DFT results

We ran binary-encounter-Bethe (BEB) theory on Hartree-Fock orbitals with an ωB97M-V threshold on gaseous H2Se (name: hydrogen selenide) (remark: not checked against measurements) and found that its σ_max (total electron-impact ionization) is 5.14 Å² and its electron energy at the ionization cross section maximum is 58 eV.
We ran r2SCAN on a Ga atom (bonded to 4 O; 3.36 Å from the defect) at interstitial H (charge -1; as H on metal; nearest metals Ga at 1.9 Å, In at 1.9 Å, Ga at 3.2 Å, Ga at 3.2 Å and Ga at 3.4 Å) in a-InGaZnO4 (remark: not checked against measurements; a learned potential made the glass; usually not the lowest form at this charge; includes a lasting rearrangement of the glass; without the cell's charged background, about 0.2 eV higher per unit of positive charge; with the core hole its sign may differ) and found that its Ga 1s binding energy shift without final-state effects, relative to the Ga average in the defect-free film is -0.19 eV and its initial-state Ga 1s core-level binding energy shift relative to the same atom in the defect-free structure is -0.02 eV.
When a Zn atom (bonded to 5 O at 1.93 to 2.40 Å) in amorphous ternary oxide containing gallium and zinc in a mole ratio of 1 to 1 (pristine, quenched model 1) is calculated with HSE06 on r2SCAN geometries (remark: such values missed their lab check; a learned potential made the glass; the sign means little, as η is near 1), the ⁶⁷Zn NQCC (C_Q) is 16.1 MHz.
We ran transition-state theory on ωB97M(2)//PBE0-D3(BJ) on the gas-phase reaction GeH3(OMe) → GeH4 + HCHO (remark: not checked against measurements; a structure keeps a stray imaginary mode) and found that its lg(k∞/s⁻¹) at T = 200 °C is -18.9, its lg(k∞/s⁻¹) at T = 300 °C is -13.4 and its lg(k∞/s⁻¹) at T = 400 °C is -9.4.
When Li and Ga co-doped wurtzite ZnO (8.33% and 8.33% of cation sites, respectively) (stress-free, Zn40Li4Ga4O48 SQS supercell, one configuration) is calculated with PBEsol (remark: not checked against measurements), the piezoelectrically stiffened longitudinal sound velocity along the c axis is 6.08 km/s.
We ran RPBE on a single W adatom on W(110) with 25% of the surface-layer atoms replaced by Ga (remark: the same calculation in r2SCAN+rVV10 missed its lab check on metal adatoms; the added element's arrangement is assumed) and found that its energy change on adsorbing an isolated atom on the surface (negative if bound) is -5.944 eV.
When an O atom (bonded to 1 H at 1.01 Å, 1 Zn at 2.05 Å and 2 In at 2.19 to 2.34 Å; bonded to the added H; 4.0 Å into the amorphous In3GaZn2O8 from the interface) at an O vacancy with added 2 H (charge +4; 5.7 Å into the amorphous In3GaZn2O8 from the interface) in a stack of bilayer of a-Al2O3 on top of a-In3GaZn2O8 is calculated with PBEsol ΔSCF on HSE06 geometries (remark: atoms' shifts narrowly missed their lab check; one small model of the interface; includes a wider rearrangement of the stack; the passivant doesn't stay bonded at the defect; the defect has rebonded away from its first site), the O 1s BE shift vs. the same atom without the defect is 2.42 eV, the initial-state term of ΔEB(O 1s) relative to the same atom in the defect-free model is 1.89 eV and the final-state term of ΔEB(O 1s) relative to the same atom in the defect-free model is 0.53 eV.
When the gas-phase dissociative electron attachment e⁻ + GeMe2(OH)2 → GeMe2(OH) + OH⁻ is calculated with CCSD(T)//ωB97X-D3(BJ) (remark: not checked against measurements), the Eth (thermochemical, 0 K) is 2.93 eV.
When an O atom (bonded to 2 In and 2 Zn at 1.91 to 2.27 Å) in amorphous In-Ga-Zn-O (In:Ga:Zn = 5:1:3) (pristine, quenched model 2) is calculated with LAK on r2SCAN geometries (remark: such values missed their lab check; a learned potential made the glass), the ¹⁷O QCC (C_Q) is 1.95 MHz.
We ran harmonic transition-state theory on rev-vdW-DF2 on the reaction MoH2(Cp)* → MoH(Cp)* + H* on Si-terminated hexagonal MoSi2(10-11) (remark: this method missed its lab check on barriers) and found that its log10 of the rate constant of the forward reaction in s⁻¹ at 200 °C is 10.9, its log10 of the rate constant of the forward reaction in s⁻¹ at 300 °C is 11.3, its log10 of the rate constant of the forward reaction in s⁻¹ at 400 °C is 11.6 and its log10 of the reverse rate coefficient in s⁻¹ per surface site at 300 °C, for unit coverages of the reacting species is 9.6.
When NH2⁻ formation from BH(NH2)2 by gas-phase DEA with loss of neutral BH(NH2) is calculated with PBE0-D3(BJ)//ωB97X-D3(BJ) (remark: not checked against measurements), the Eth (thermochemical, 0 K) is 4.85 eV.
We ran HSE06 on r2SCAN geometries on an O atom (bonded to 2 In and 1 Ga; 2.81 Å from the defect) at an O vacancy (charge 0; the missing O was bonded to 2 In and 2 Ga; nearest metals Ga at 1.5 Å, Ga at 1.7 Å, In at 2.3 Å, In at 2.4 Å and Ga at 3.4 Å) in amorphous In-Ga-Zn-O (In:Ga:Zn = 4:1:1) (remark: such values missed their lab check; a learned potential made the glass; the structure isn't a minimum in HSE06) and found that its ¹⁷O QCC (C_Q) is 4.42 MHz.
When Va_Hf in ferroelectric orthorhombic hafnium oxide (charge -1, spin 1/2, about C1 symmetry, nucleus: Hf with 7 O at 2.02 to 2.40 Å, 2.4 Å from the atom with the most spin) is calculated with HSE06 (remark: the state is in doubt; the electron may be partly the host's own), the net unpaired spin inside the atomic Voronoi polyhedron is 0.000 electrons and the d contribution to the site's PAW-sphere spin magnetisation is -0.001 electrons.
When the vapor-phase elimination of atomic Cl from InCl3(AsH3) to give InCl2(AsH3) is calculated with ωB97M-V//ωB97X-D3(BJ) (remark: not checked against measurements), the bond dissociation energy D_0 is 3.91 eV.
We ran transition-state theory on optB88-vdW//r2SCAN+rVV10 on bis(acetylacetonato)dicarbonylruthenium adsorbed on methylated amorphous SiO2 as a model for SiOCH, with 2.8 Si–CH3 nm⁻² and 1.4 OH nm⁻² (cell footprint 1.45 nm²) (remark: not checked against measurements; one patch of a glass that a learned potential made; the slab may have a lower form) and found that its Arrhenius activation energy of molecular desorption at 250 °C is 1.25 eV, its log10(k_des/s⁻¹) for molecular desorption at 150 °C is 4.8, its log10(k_des/s⁻¹) for molecular desorption at 250 °C is 7.7, its log10(k_des/s⁻¹) for molecular desorption at 350 °C is 9.6 and its log10(k_des/s⁻¹) for molecular desorption at 450 °C is 11.0.
We ran DD-RSH-CAM on B_Al in rhombohedral aluminum fluoride and found that its minimum B–F interatomic distance in charge state +2 is 1.35 Å, its displacement of B from the lattice site in charge state +2 is 0.76 Å, its minimum B–F interatomic distance in charge state +1 is 1.33 Å, its displacement of B from the lattice site in charge state +1 is 0.70 Å, its minimum B–F interatomic distance in charge state 0 is 1.34 Å and its displacement of B from the lattice site in charge state 0 is 0.64 Å.